First-principles data

Formula & System & Theory & Remark & ΔE$_{el}$ for the reaction [eV] & Gibbs free energy change at 200 °C for gaseous reactants and products each at 1 bar [eV] & Gibbs free energy change at 300 °C for gaseous reactants and products each at 1 bar [eV] & Gibbs free energy change at 400 °C for gaseous reactants and products each at 1 bar [eV] \\
\hline
deposition reaction MoF$_{6}$ + 3 H$_{2}$ → Mo + 6 HF (solid Mo, all other species gaseous) & - & optB88-vdW//rev-vdW-DF2 & this method missed its lab check, putting depositions too far uphill & 1.88 & 0.67 & 0.34 & 0.02 \\
reaction Ru(cod)(CO)3(g) + 2 CH3OH(g) → Ru(s) + 4 C2H4(g) + 2 HCHO(g) + 3 CO(g) & cod: 1,5-cyclooctadiene & RPBE//rev-vdW-DF2 & this method missed its lab check, putting depositions too far uphill & 4.57 & -0.68 & -1.65 & -2.60 \\